polar orthorhombic HfO2 (Pca21, no. 29), aluminum–tantalum defect pair (Al_{Hf}–Ta_{Hf}), charge +1, spin 1/2, about C1 symmetry, nucleus: O with 1 Al at 1.96 Å and 2 Hf at 2.04 to 2.17 Å, 2.4 Å from the atom with the most spin by r2SCAN on HSE06 geometries (remark: the electron may be partly the host's own; in a test radical the isotropic part was over 25% off the all-electron value) -> isotropic hyperfine parameter a for ¹⁷O -38.0 MHz, anisotropic ¹⁷O hyperfine coupling constant b (A∥ = a + 2b) -30.4 MHz
zinc-blende GaAs (F-43m, no. 216), chromium replacing gallium, neutral charge state, spin moment 3 μ_B, defect density 1×10²⁰ cm⁻³ by PBEsol (partly with r2SCAN force constants) + T-matrix and Boltzmann transport (remark: the same calculation in r2SCAN missed its lab check; leaves out scattering by the defect's spin or reorientation; rough, as its electronic state depends on the k-points) -> phonon thermal conductivity at room temperature with the defect's mass mismatch but unchanged force constants 35.0 W m-1 K-1, lattice thermal conductivity κ_L at room temperature including only the force-constant perturbation of the defect 14.9 W m-1 K-1
M-phase (P21/c) Hf0.5Zr0.5O2 (-111) film with 8 layers of metal ions and vacuum on both sides, 44 Å² in-plane cell with alternate Hf and Zr layers, 4 O replaced by 4 × 2 F at each of the two surfaces by r2SCAN+rVV10 (remark: not checked against measurements) -> abs. face-to-face vacuum-level offset 0.01 eV
gaseous Ta(NtBu)Br2, name: dibromo(tert-butylimido)tantalum by G0W0@ωB97X-D3(BJ)//ωB97X-D3(BJ) (remark: not checked against measurements) -> binding energy of occupied level 13, counted from the highest, with levels of like energy grouped 15.4 eV, binding energy of occupied level 14, counted from the highest, with levels of like energy grouped 15.7 eV, binding energy of occupied level 15, counted from the highest, with levels of like energy grouped 17.9 eV, binding energy of occupied level 16, counted from the highest, with levels of like energy grouped 22.5 eV, binding energy of occupied level 17, counted from the highest, with levels of like energy grouped 23.0 eV, binding energy of occupied level 18, counted from the highest, with levels of like energy grouped 23.6 eV
ZB InP, platinum replacing indium, charge +1, spin 1, about Cs symmetry, nucleus: P with 1 Pt at 2.36 Å and 3 In at 2.60 to 2.61 Å, 2.36 Å from the atom with the most spin by PBEsol on HSE06 geometries (remark: the ground state is unsure) -> net spin within the atom's Voronoi cell 0.229 electrons
reaction Ti(CH3)(NH2)Cp2* + H* → Ti(NH2)Cp2* + CH4* on N/Ti-terminated TiN(100) by rev-vdW-DF2 (remark: this method puts whole depositions too far uphill) -> reaction energy with each species adsorbed separately -1.60 eV
CH3N(a) → CH2N(a) + H(a) on RuAl(110)-Al/Ru by harmonic transition-state theory on RPBE//rev-vdW-DF2 -> 200 °C forward rate constant, log10(k/s⁻¹) 9.1, 300 °C forward rate constant, log10(k/s⁻¹) 9.7, 400 °C forward rate constant, log10(k/s⁻¹) 10.1, log₁₀(k_−1/s⁻¹), reverse step, per site with θ = 1 for each reacting adsorbate, T = 300 °C 8.2
amorphous In-Zn oxide (In:Zn = 1:1), O atom (bonded to 2 In and 1 Zn; 3.00 Å from the defect) at interstitial H (charge -1; as H on metal; nearest metals In at 1.8 Å, In at 2.7 Å, Zn at 2.9 Å, In at 2.9 Å and Zn at 3.5 Å) by r2SCAN (remark: not checked against measurements; a learned potential made the glass; the structure isn't a minimum in HSE06; usually not the lowest form at this charge; without the cell's charged background, about 0.2 eV higher per unit of positive charge; with the core hole its sign may differ) -> ΔE_B(O 1s, initial state) with respect to the pristine-film O average -0.25 eV, initial-state ΔBE(O 1s) vs. the same atom without the defect 0.05 eV